r2SCAN predicts that Mg3Pd3Zn2 (Immm) has a width of the photon-energy range with hyperbolic dispersion of 0.00 eV.